DFT results

| compound | space group | case | theory | remark | net μ_spin per cell [Bohr magnetons] | maximum local spin moment [Bohr magnetons] |
|---|---|---|---|---|---|---|
| ordered Mg0.75Zn0.25O | Pm-3m, No. 221 | lithium-on-zinc substitution, 1-in-8 replacement | PBEsol | doubtful | 0.197 | 0.007 |